## Ta2Hf2Ru (I4/mmm)
LDA results
DOS near E$_{F}$ (about ±0.2 eV): 1.106 states/eV per atom